| compound | system | functional | remark | result |
|---|---|---|---|---|
| rutile-phase TiO2 containing 2 Sc in place of Ti and 1 vacant O site per 8 formula units | lowest-energy ordering sampled, (001) thin film, biaxial misfit strain of +2%, Imm2 structure, undistorted rutile axes labeled so that a ≤ b, clamped single domain at 0 K | GGA-PBEsol | the same calculation in r2SCAN+rVV10 missed its lab check; undoped rutile TiO2 comes out much too soft | mean static permittivity 51.9; static permittivity normal to the film 40.0; static permittivity along a 57.8; static permittivity along b 57.8; static permittivity along c 40.0 |
| LaAlO3 with the perovskite structure | (111)-oriented single-domain C2/m film, misfit strain u_m = -2%, pseudocubic axes ordered a ≤ b ≤ c, 0 K, fixed-strain boundary conditions | LDA | not checked against measurements | mean static permittivity 22.6; static permittivity normal to the film 24.1; static permittivity along a 22.6; static permittivity along b 22.7; static permittivity along c 22.6 |
| magnesium-doped ZrO2, monoclinic P21/c polymorph, 3.12% cation-site substitution, 1.56% of O sites vacant as compensation | on a (111) polar-phase template at +2% epitaxial strain, in its own energetically favored orientation, one Zr31MgO63 quasirandom configuration | r²SCAN+rVV10 | not checked against measurements | mean static permittivity (at fixed strain) 20.9; static permittivity normal to the film (at fixed strain, with its long axis at about 55° to the film's normal, its twofold axis at about 55° to the film's normal and the normal within its obtuse angle) 21.2; mean optical permittivity 4.95; lowest principal static permittivity (at fixed strain) 18.3; middle principal static permittivity (at fixed strain) 21.8; highest principal static permittivity (at fixed strain) 22.5 |
| Ti-doped polar orthorhombic Hf0.5Zr0.5O2 (Pca2₁) with Ti on 6.25% of cation sites | (001)-oriented film at -1% biaxial strain, single Hf15Zr15Ti2O64 special quasirandom structure | r²SCAN | not checked against measurements | mean static permittivity (at fixed strain) 25.0; static permittivity normal to the film (at fixed strain) 26.6; mean optical permittivity 5.00; static permittivity along the long axis a (at fixed strain) 21.6; static permittivity along b (at fixed strain) 26.8; static permittivity along the polar axis c (at fixed strain) 26.6 |
| Y/P co-doped tetragonal HfO2 (P42/nmc) with 9.38% Y and 9.38% P on the cation sites | fully relaxed, single Hf26Y3P3O64 SQS | r²SCAN | the same calculation in r2SCAN+rVV10 missed its lab check; the tetragonal cell is distorted, and is tetragonal only on average; the cell is held, and may deform if free | mean static permittivity (at fixed strain) 32.4; lowest principal static permittivity (at fixed strain) 23.6; middle principal static permittivity (at fixed strain) 31.7; highest principal static permittivity (at fixed strain) 41.8 |
| polar orthorhombic (Pca21) Hf0.5Zr0.5O2 with Ce on 6.25% of the cation sites | stress-free, one quasi-random Hf15Zr15Ce2O64 cell | HSE | - | mean static permittivity (at fixed strain) 23.9; static permittivity along the long axis a (at fixed strain) 20.5; static permittivity along b (at fixed strain) 25.6; static permittivity along the polar axis c (at fixed strain) 25.5 |
| P42/nmc Hf0.5Zr0.5O2 containing 3.12 cation% Y, 3.12 cation% Gd and compensating vacancies on 1.56% of O sites | fully relaxed, single Hf15Zr15YGdO63 SQS | LDA | the same calculation in r2SCAN+rVV10 missed its lab check | mean static permittivity (at fixed strain) 38.6; lowest principal static permittivity (at fixed strain) 23.1; middle principal static permittivity (at fixed strain) 42.6; highest principal static permittivity (at fixed strain) 50.0 |
| Hf0.5Zr0.5O2:N in the monoclinic P21/c phase, N on 3.12% of the anion sublattice, compensating V_O on 1.56% of sites | fully relaxed, single Hf16Zr16O61N2 SQS | GGA-PBEsol | - | mean static permittivity (at fixed strain) 19.4; lowest principal static permittivity (at fixed strain) 16.4; middle principal static permittivity (at fixed strain) 20.2; highest principal static permittivity (at fixed strain) 21.6 |
| perovskite cell of 8 BaTiO3 units with 7 of its titanium atoms replaced by tin | one quasi-random cell, stress-free, space group Pm-3m, pseudocubic axes a ≤ b ≤ c, single domain at 0 K and fixed strain | LDA | the same calculation in r2SCAN+rVV10 missed its lab check | mean static permittivity 25.1; static permittivity along a 25.1; static permittivity along b 25.1; static permittivity along c 25.1 |
| cobalt-doped HfO2, monoclinic P21/c polymorph, 6.25% cation-site substitution, 3.12% of O sites vacant as compensation | fully relaxed, single Hf30Co2O62 SQS | HSE | - | mean static permittivity (at fixed strain) 16.5; lowest principal static permittivity (at fixed strain) 14.3; middle principal static permittivity (at fixed strain) 17.3; highest principal static permittivity (at fixed strain) 18.0 |
| iron-doped ZrO2, monoclinic P21/c polymorph, 6.25% cation-site substitution, 1.56% of O sites vacant as compensation | fully relaxed, single Zr30Fe2O63 SQS | LDA | - | mean static permittivity (at fixed strain) 20.1; lowest principal static permittivity (at fixed strain) 16.9; middle principal static permittivity (at fixed strain) 20.8; highest principal static permittivity (at fixed strain) 22.5 |
| SrTiO3 with the perovskite structure | (110) film clamped to the lattice of SrVO3, space group Imm2, pseudocubic axes a ≤ b, single domain at 0 K and fixed strain | r²SCAN+rVV10 with PBEsol's Born charges and ε∞ | this method missed its lab check; a very soft mode makes the permittivity uncertain normal to the film; functionals disagree over twofold along one direction; functionals disagree on whether it's polar; the cell is polar, so this may be a frozen ferroelectric's response; omits the quantum motion that keeps real SrTiO3 non-polar | mean static permittivity 610; static permittivity normal to the film 1250; static permittivity along a 850; static permittivity along b 860; static permittivity along c 115 |
| tetragonal P42/nmc HfO2 with Mg substituting 3.12% of the cation sites and charge-compensating vacancies on 1.56% of the O sites | on a (111) polar-phase template at 0% epitaxial strain, in its own energetically favored orientation, one Hf31MgO63 quasirandom configuration | r²SCAN+rVV10 | this method missed its lab check; the tetragonal cell is distorted, and is tetragonal only on average | mean static permittivity (at fixed strain) 29.3; static permittivity normal to the film (at fixed strain, with its fourfold axis at about 55° to the film's normal) 31.1; lowest principal static permittivity (at fixed strain) 20.7; middle principal static permittivity (at fixed strain) 30.6; highest principal static permittivity (at fixed strain) 36.6 |
| yttrium- and gadolinium-doped Pca2_1 HfO2 with the two dopants on 3.12% and 3.12% of the cation sites respectively and 1.56% of the O sites vacant for charge compensation | fully relaxed, single Hf30YGdO63 SQS | LDA | - | mean static permittivity (at fixed strain) 21.3; static permittivity along the long axis a (at fixed strain) 19.0; static permittivity along b (at fixed strain) 23.0; static permittivity along the polar axis c (at fixed strain) 21.9 |
| P42/nmc ZrO2 containing 6.25 cation% La, 6.25 cation% Gd and compensating vacancies on 3.12% of O sites | fully relaxed, single Zr28La2Gd2O62 SQS | r²SCAN+rVV10 | this method missed its lab check | mean static permittivity (at fixed strain) 35.3; lowest principal static permittivity (at fixed strain) 24.2; middle principal static permittivity (at fixed strain) 35.7; highest principal static permittivity (at fixed strain) 46.1 |
| tetragonal P42/nmc ZrO2 with Y substituting 6.25% of the cation sites and charge-compensating vacancies on 1.56% of the O sites | on a (001) polar-phase template at -1% epitaxial strain, in its own energetically favored orientation, one Zr30Y2O63 quasirandom configuration | r²SCAN+rVV10 | this method missed its lab check | mean static permittivity (at fixed strain) 39.1; static permittivity normal to the film (at fixed strain, with its fourfold axis in the film's plane) 50.4; lowest principal static permittivity (at fixed strain) 20.3; middle principal static permittivity (at fixed strain) 44.9; highest principal static permittivity (at fixed strain) 52.0 |